Computed values

1. GaBN2 in P3m1, #156, -1% (0001) biaxial strain: PBEsol ε⊥ (normal to the (0001) plane) 0.316 %
2. Ti2SnPtS8 in P3m1, -0.8% biaxial strain in the (0001) plane: r²SCAN+rVV10 ε⊥ (normal to the (0001) plane) 0.662 %
3. VCo3 in P63/mmc, +3% biaxial strain in the (0001) plane: r2SCAN ε⊥ (normal to the (0001) plane) -1.479 %
4. Nb-V-Fe compound Nb2V3Fe in R-3m, #166, +1.6% (0001) biaxial strain: r2SCAN ε⊥ (normal to the (0001) plane) -1.754 %
5. CaMg5As4 (calcium magnesium arsenide) in P-3m1, #164, +1% (0001) biaxial strain: HSE06 ε⊥ (normal to the (0001) plane) -0.569 %
6. NaBaLaBr6 (sodium barium lanthanum bromide) in P3, #143, +0.5% (0001) biaxial strain: HSE06 ε⊥ (normal to the (0001) plane) -0.564 %
7. LuGaB2O6 in R-3, #148, +1.5% (0001) biaxial strain: r2SCAN ε⊥ (normal to the (0001) plane) -1.488 %
8. Co-Cu compound Co5Cu3 in R-3m, #166, +0.75% (0001) biaxial strain: PBEsol ε⊥ (normal to the (0001) plane) -0.426 %
9. Co-Ag compound CoAg in R-3m, #166, +0.8% (0001) biaxial strain: PBEsol ε⊥ (normal to the (0001) plane) -0.601 %
10. Mg2MoInO6 in R3, +2% biaxial strain in the (0001) plane: r2SCAN ε⊥ (normal to the (0001) plane) -1.605 %
11. SrB2S4 in R-3, #148, +3% (0001) biaxial strain: HSE06 ε⊥ (normal to the (0001) plane) -2.082 %
12. NbW3S4Se4 in P-6m2, -3% biaxial strain in the (0001) plane: r²SCAN+D3(BJ) ε⊥ (normal to the (0001) plane) 1.397 %